| compound | symmetry | case | theory | remark | result | expt. |
|---|---|---|---|---|---|---|
| CaMgS₂ | R3̄m | - | GW (G0W0 from PBE) | - | computed band gap 4.4 eV | - |
| SnHfO4 | P-421m | - | PBE | doubtful: it includes the strain energy of another functional's geometry | formation energy -2.6 eV/atom | - |
| SiGe | P63/mmc | - | PET-OMAD-S (machine-learned potential) | - | shear modulus (Hill average) 27.46 GPa; Young's modulus (Hill average) 74.06 GPa; energy relative to the R-3m structure 263.4 meV/atom | - |
| monoclinic hafnium dioxide | P2₁/c | - | HSE06@PBE | - | computed band gap 5.8 eV | band gap 5.8 eV (monoclinic) |
| SrInCrO₄ | I4mm | - | rSCAN | not the ground state; doubtful: it includes the strain energy of another functional's geometry | formation energy -2.2 eV/atom | - |
| HfNbN2 | P-6m2 | - | MACE-MPA-0 (machine-learned potential) | without LO-TO splitting | highest zone-center phonon frequency 612 cm-1 | - |
| indium monophosphide (InP) | - | - | TASK | - | mean electron effective mass 0.12 m_e | electron mass 0.08 m_e (zincblende, 298 K) |
| Pb₄Sb₂O | I4/mmm | - | SevenNet-l3i5 (machine-learned potential) | - | volume 29 Å³/atom | - |
| Hf2ZrMoSi4 | Pmmm | - | PET-OMAD-S (machine-learned potential) | without LO-TO splitting | highest zone-center phonon frequency 379 cm-1 | - |
| HfTiVN₃ | I4mm | - | LAK | - | density of states within about 0.2 eV of the Fermi level 0.472 states/eV per atom | - |
| ordered SrBr₁.₅I₀.₅ | P6̄m2 | +0.75% biaxial strain in the (10-10) plane | HSE06@PBE | - | computed band gap 4.1 eV | - |
| HfGeO4 | Pc | - | MACE-MPA-0 (machine-learned potential) | - | lowest optical phonon at the zone centre (negative if imaginary) 93.44 cm⁻¹ | - |
| ordered W₀.₇₅Mo₀.₂₅O₃ | P4 | -3% biaxial strain in the (100) plane, other dimensions held | PBE0@PBE | - | computed band gap 3.1 eV | - |
| ordered Ba₀.₅Sr₀.₅ZrO₃ | P4/mmm | at 8 GPa | rigid-ion Morse (force field) | - | volume 14 Å³/atom | - |
| Sc₄InB₂N₇ | Cm | +1% biaxial strain in the (001) plane | SevenNet-0 (machine-learned potential) | - | volume 12 Å³/atom | - |
| EuZn₂PAs | P3m1 | - | SevenNet-0 (machine-learned potential) | - | bulk modulus 60 GPa | - |